Calculated properties

With DFT (r2SCAN), we obtain for AuRh₄Zn₅ (P4/mmm) an unscreened Drude plasma energy of 5.80 eV, a smallest eigenvalue of the unscreened plasma frequency tensor of 4.96 eV, a lowest plasmon energy of 17.76 eV, a −ε′/ε″ (633 nm) of 0.23, a solar absorptivity of the opaque material of 36 % and a visible transmittance T_vis at a film thickness of 10 nm of 26 %.
With DFT (r2SCAN), we obtain for AuSc₅Zn₄ (P4/mmm) an unscreened Drude plasma energy of 4.08 eV, a smallest eigenvalue of the unscreened plasma frequency tensor of 3.47 eV, a lowest plasmon energy of 13.04 eV, a solar absorptivity of the opaque material of 48 %, a visible transmittance T_vis at a film thickness of 10 nm of 32 % and an energy width ΔE of the hyperbolic window of 0.00 eV.
Calculations on Mg₃Pt₂ (P-3m1) with DFT (r2SCAN) yield an unscreened Drude plasma energy of 5.77 eV, a smallest eigenvalue of the unscreened plasma frequency tensor of 5.41 eV, a lowest plasmon energy of 12.54 eV, a −ε′/ε″ (633 nm) of 0.47, a solar absorptivity of the opaque material of 33 % and a visible transmittance T_vis at a film thickness of 10 nm of 28 %.
Calculations on Al₃Mo₂Ti₄ (C2/m) with DFT (r2SCAN) yield an unscreened Drude plasma energy of 3.08 eV, a smallest eigenvalue of the unscreened plasma frequency tensor of 2.48 eV, a lowest plasmon energy of 18.09 eV, a solar absorptivity of the opaque material of 42 %, a visible transmittance T_vis at a film thickness of 10 nm of 20 % and an energy width ΔE of the hyperbolic window of 0.00 eV.
With DFT (r2SCAN), we obtain for Ni₆PdTi (P4/mmm) an unscreened Drude plasma energy of 4.26 eV, a smallest eigenvalue of the unscreened plasma frequency tensor of 4.09 eV, a −ε′/ε″ (633 nm) of 0.34, a solar absorptivity of the opaque material of 32 %, a visible transmittance T_vis at a film thickness of 10 nm of 14 % and an energy width ΔE of the hyperbolic window of 0.00 eV.
With DFT (r2SCAN), we obtain for Ni₄Sr₃Zn₄ (I-43m) an unscreened Drude plasma energy of 3.20 eV, a lowest plasmon energy of 11.14 eV, a −ε′/ε″ (633 nm) of 0.56, a solar absorptivity of the opaque material of 39 %, a visible transmittance T_vis at a film thickness of 10 nm of 38 % and an average imaginary part of the interband relative permittivity (800–2500 nm) of 34.
With DFT (r2SCAN), we obtain for Gd3NiSi2 (Pnma) an unscreened Drude plasma energy of 1.71 eV, a smallest eigenvalue of the unscreened plasma frequency tensor of 0.93 eV, a lowest plasmon energy of 14.52 eV, a solar absorptivity of the opaque material of 52 %, a visible transmittance T_vis at a film thickness of 10 nm of 30 % and an energy width ΔE of the hyperbolic window of 0.00 eV.
Calculations on Ca₂P₃Pt₇Zn (I-4m2) with DFT (r2SCAN) yield an unscreened Drude plasma energy of 2.44 eV, a smallest eigenvalue of the unscreened plasma frequency tensor of 1.26 eV, a lowest plasmon energy of 15.97 eV, a −ε′/ε″ (633 nm) of 0.19, a solar absorptivity of the opaque material of 42 % and a visible transmittance T_vis at a film thickness of 10 nm of 24 %.
With DFT (r2SCAN), we obtain for Fe₂Ni₉Rh (P4/mmm) an unscreened Drude plasma energy of 5.91 eV, a smallest eigenvalue of the unscreened plasma frequency tensor of 5.72 eV, a −ε′/ε″ (633 nm) of 0.40, a solar absorptivity of the opaque material of 30 %, a visible transmittance T_vis at a film thickness of 10 nm of 15 % and an energy width ΔE of the hyperbolic window of 0.00 eV.
Calculations on P₂PtTi₂ (P6₃/mmc) with DFT (r2SCAN) yield an unscreened Drude plasma energy of 2.49 eV, a lowest plasmon energy of 19.59 eV, a solar absorptivity of the opaque material of 46 %, a visible transmittance T_vis at a film thickness of 10 nm of 26 %, an energy width ΔE of the hyperbolic window of 0.00 eV and an average imaginary part of the interband relative permittivity (800–2500 nm) of 37.
Calculations on CuNi₅Sb₂ (I4/mmm) with DFT (r2SCAN) yield an unscreened Drude plasma energy of 4.65 eV, a smallest eigenvalue of the unscreened plasma frequency tensor of 4.56 eV, a lowest plasmon energy of 16.58 eV, a −ε′/ε″ (633 nm) of 0.40, a solar absorptivity of the opaque material of 41 % and a visible transmittance T_vis at a film thickness of 10 nm of 32 %.
With DFT (r2SCAN), we obtain for Ga₂MgPdSr (Imm2) an unscreened Drude plasma energy of 5.05 eV, a smallest eigenvalue of the unscreened plasma frequency tensor of 4.55 eV, a lowest plasmon energy of 11.91 eV, a −ε′/ε″ (633 nm) of 0.38, a solar absorptivity of the opaque material of 35 % and a visible transmittance T_vis at a film thickness of 10 nm of 25 %.
Calculations on Sc3Pt2Au (P4/mmm) with DFT (r2SCAN) yield an unscreened Drude plasma energy of 6.35 eV, a smallest eigenvalue of the unscreened plasma frequency tensor of 5.32 eV, a lowest plasmon energy of 11.85 eV, a −ε′/ε″ (633 nm) of 0.97, a solar absorptivity of the opaque material of 36 % and a visible transmittance T_vis at a film thickness of 10 nm of 60 %.
Calculations on SrCaPd4Sn2 (P-6m2) with DFT (r2SCAN) yield an unscreened Drude plasma energy of 5.72 eV, a smallest eigenvalue of the unscreened plasma frequency tensor of 3.78 eV, a lowest plasmon energy of 10.91 eV, a −ε′/ε″ (633 nm) of 0.51, a solar absorptivity of the opaque material of 36 % and a visible transmittance T_vis at a film thickness of 10 nm of 52 %.
With DFT (r2SCAN), we obtain for CGe₆Ti₁₀ (P-31m) an unscreened Drude plasma energy of 2.21 eV, a smallest eigenvalue of the unscreened plasma frequency tensor of 1.69 eV, a lowest plasmon energy of 18.78 eV, a solar absorptivity of the opaque material of 49 %, a visible transmittance T_vis at a film thickness of 10 nm of 26 % and an energy width ΔE of the hyperbolic window of 0.00 eV.
Calculations on Ba₂CaFeO₆ (Fm-3m) with r2SCAN+U yield an unscreened Drude plasma energy of 1.67 eV, a lowest plasmon energy of 19.97 eV, a solar absorptivity of the opaque material of 79 %, a visible transmittance T_vis at a film thickness of 10 nm of 72 % and an average imaginary part of the interband relative permittivity (800–2500 nm) of 1.9.
With DFT (r2SCAN), we obtain for LuNiSn (Pnma) an unscreened Drude plasma energy of 3.87 eV, a smallest eigenvalue of the unscreened plasma frequency tensor of 3.46 eV, a lowest plasmon energy of 15.11 eV, a solar absorptivity of the opaque material of 49 %, a visible transmittance T_vis at a film thickness of 10 nm of 32 % and an energy width ΔE of the hyperbolic window of 0.00 eV.
With DFT (r2SCAN), we obtain for CaCu₃Ir₄O₁₂ (Im-3) an unscreened Drude plasma energy of 1.69 eV, a solar absorptivity of the opaque material of 68 %, a visible transmittance T_vis at a film thickness of 10 nm of 59 % and an average imaginary part of the interband relative permittivity (800–2500 nm) of 11.
With DFT (r2SCAN), we obtain for Remeika phase Rh₄Sn₁₃Sr₃ an unscreened Drude plasma energy of 2.39 eV, a lowest plasmon energy of 13.92 eV, a solar absorptivity of the opaque material of 41 %, a visible transmittance T_vis at a film thickness of 10 nm of 19 % and an average imaginary part of the interband relative permittivity (800–2500 nm) of 41.
With DFT (r2SCAN), we obtain for Mg3NiSi3 (C2/m) an unscreened Drude plasma energy of 4.41 eV, a smallest eigenvalue of the unscreened plasma frequency tensor of 3.48 eV, a lowest plasmon energy of 16.08 eV, a solar absorptivity of the opaque material of 47 %, a visible transmittance T_vis at a film thickness of 10 nm of 24 % and an energy width ΔE of the hyperbolic window of 0.00 eV.
Calculations on AsP₃Se₂Y₆ (C2/m) with DFT (r2SCAN) yield an unscreened Drude plasma energy of 4.15 eV, a smallest eigenvalue of the unscreened plasma frequency tensor of 3.94 eV, a lowest plasmon energy of 1.37 eV, an above-plasmon transparency window width of 0.20 eV, a solar absorptivity of the opaque material of 61 % and a visible transmittance T_vis at a film thickness of 10 nm of 61 %.
With DFT (r2SCAN), we obtain for LaIn2Sn2 (Cmcm) an unscreened Drude plasma energy of 5.34 eV, a smallest eigenvalue of the unscreened plasma frequency tensor of 4.58 eV, a lowest plasmon energy of 12.59 eV, a −ε′/ε″ (633 nm) of 0.85, a solar absorptivity of the opaque material of 24 % and a visible transmittance T_vis at a film thickness of 10 nm of 18 %.
With DFT (r2SCAN), we obtain for NbPd2Al3 (P4/mmm) an unscreened Drude plasma energy of 5.00 eV, a smallest eigenvalue of the unscreened plasma frequency tensor of 4.86 eV, a lowest plasmon energy of 18.39 eV, a −ε′/ε″ (633 nm) of 0.16, a solar absorptivity of the opaque material of 40 % and a visible transmittance T_vis at a film thickness of 10 nm of 27 %.
With DFT (r2SCAN), we obtain for Ni₁₂P₇Pr₂ (P-6) an unscreened Drude plasma energy of 2.05 eV, a smallest eigenvalue of the unscreened plasma frequency tensor of 1.37 eV, a lowest plasmon energy of 18.10 eV, a −ε′/ε″ (633 nm) of 0.05, a solar absorptivity of the opaque material of 45 % and a visible transmittance T_vis at a film thickness of 10 nm of 34 %.